First-principles data

reaction SiF3(O2CH)(g) + e⁻ → SiF2(O2CH)(g) + F⁻(g)
functional: PBE0-D3(BJ)//ωB97X-D3(BJ)
remark: not checked against measurements
thermodynamic energy threshold E_thr at 0 K: 3.34 eV

polar dissociation of an isolated IrCl(CO)3 molecule to Ir(CO)3⁺ and Cl⁻ by electron impact
functional: PBE0-D3(BJ)//ωB97X-D3(BJ)
remark: not checked against measurements
thermodynamic energy threshold E_thr at 0 K: 8.18 eV

the gas-phase dissociative electron attachment e⁻ + AsF2Br → AsFBr⁻ + F
functional: PBE0-D3(BJ)//ωB97X-D3(BJ)
remark: not checked against measurements; a ground state's spin is unsure
thermodynamic energy threshold E_thr at 0 K: 3.09 eV

dissociative (e,2e) reaction of gas-phase CaO yielding Ca⁺ and atomic O
functional: B2GP-PLYP-D3(BJ)//ωB97X-D3(BJ)
remark: not checked against measurements
thermodynamic energy threshold E_thr at 0 K: 9.88 eV

gas-phase dissociative ionization e⁻ + LaCl2(NEtMe) → LaCl2 + NEtMe⁺ (rearranged) + 2 e⁻
functional: B2GP-PLYP-D3(BJ)//ωB97X-D3(BJ)
remark: not checked against measurements
thermodynamic energy threshold E_thr at 0 K: 8.97 eV

gas-phase DEA reaction e⁻ + ZrO → Zr⁻ + O
functional: PBE0-D3(BJ)//ωB97X-D3(BJ)
remark: not checked against measurements; a ground state's spin is unsure; an atom's spin-orbit lowering may be too small
thermodynamic energy threshold E_thr at 0 K: 7.15 eV

the gas-phase dissociative ionization e⁻ + WHCl5 → WCl5 + H⁺ + 2 e⁻
functional: PBE0-D3(BJ)//ωB97X-D3(BJ)
remark: not checked against measurements
thermodynamic energy threshold E_thr at 0 K: 14.94 eV

gas-phase dissociative ionization e⁻ + Ru(EtCp)Et(CO) → Ru(EtCp)Et⁺ + CO + 2 e⁻
functional: r²SCAN-D4//ωB97X-D3(BJ)
remark: not checked against measurements
thermodynamic energy threshold E_thr at 0 K: 8.82 eV